When an In atom (bonded to 6 O at 2.06 to 2.23 Å) in InGaZnO₄ (amorphous, quench rate = 3 K/ps) (quenched structure 2, no defects) is calculated with LAK on r2SCAN geometries (remark: such values missed their lab check, which had only other elements; a learned potential made the glass; the sign means little, as η is near 1), the quadrupole coupling C_Q of ¹¹⁵In is -169 MHz.